DFT results

Cu3Sb4Y3 (I-43d) by self-consistent phonons (a learned potential corrected by r2SCAN, on DFT's structure as the potential relaxed it when warm) → σ^A (600 K, SCPH, r²SCAN-corrected ML potential) 0.28